At the HSE06 (partly with r²SCAN force constants) + T-matrix level, Be on Al's site in AlSb in F-43m (charge -1) (remark: not checked against measurements; the defect's scattering is probably a little low; a weak resonance can come from the cell's size) shows a resonance frequency for phonon scattering of 3.2 THz.
At the r²SCAN + T-matrix level, Ga-site Si in gallium antimonide-I (charge state +1) (remark: not checked against measurements; the defect's scattering is probably a little low; a weak resonance can come from the cell's size) shows a resonance frequency for phonon scattering of 2.6 THz.
According to r²SCAN + T-matrix, C-site Sb in 4H-silicon carbide (polytype 4H, hexagonal C lattice position, uncharged, paramagnetic with 1 unpaired e⁻) (remark: not checked against measurements; leaves out scattering by the defect's spin or reorientation) has a resonance frequency for phonon scattering of 3.9 THz.
According to r²SCAN + T-matrix, a substitutional Ni dopant in diamond (carbon) (charge state -1, 3 unpaired electrons) (remark: not checked against measurements; leaves out scattering by the defect's spin or reorientation) has a resonance frequency for phonon scattering of 8.0 THz.
At the HSE06 (partly with r²SCAN force constants) + T-matrix level, Si-site Au in zinc-blende Ge₀.₅Si₀.₅ in F-43m, #216 (ordered host, defect in charge state -1) (remark: not checked against measurements; rough, as its electronic state depends on the k-points; the real, disordered material conducts heat much less well; the force constants are rough) shows a resonance frequency for phonon scattering of 1.4 THz.
According to r²SCAN + T-matrix, Fe in an interstitial position in w-aluminum nitride (neutral defect with 2 unpaired electrons) (remark: not checked against measurements; leaves out scattering by the defect's spin or reorientation) has a resonance frequency for phonon scattering of 3.9 THz.
At the r²SCAN + T-matrix level, Al-site Sb in zinc-blende aluminum arsenide (charge state q = 0) (remark: not checked against measurements) shows a resonance frequency for phonon scattering of 1.4 THz.
At the r²SCAN + T-matrix level, B-site Zn in cubic boron arsenide in F-43m, #216 (charge state -1) (remark: not checked against measurements) shows a resonance frequency for phonon scattering of 3.5 THz.
According to HSE06 (partly with r²SCAN force constants) + T-matrix, O-site As in alpha-aluminum oxide in R-3c, #167 (charge state -1) (remark: not checked against measurements; the defect's scattering is probably a little low; a weak resonance can come from the cell's size) has a resonance frequency for phonon scattering of 3.4 THz.
According to r²SCAN + T-matrix, Ga-site B in cubic gallium(III) arsenide (charge state q = 0) (remark: not checked against measurements) has a resonance frequency for phonon scattering of 3.7 THz.
At the PBEsol (partly with r²SCAN force constants) + T-matrix level, La on Zn's site in wurtzite ZnO in P63mc (charge +1) (remark: not checked against measurements; the defect's scattering is probably a little low; a weak resonance can come from the cell's size) shows a resonance frequency for phonon scattering of 1.5 THz.
At the HSE06 (partly with r²SCAN force constants) + T-matrix level, Ga-site Be in wurtzite gallium(III) nitride in P6₃mc, #186 (charge state -1) (remark: not checked against measurements; the defect's scattering is probably a little low; a weak resonance can come from the cell's size) shows a resonance frequency for phonon scattering of 7.9 THz.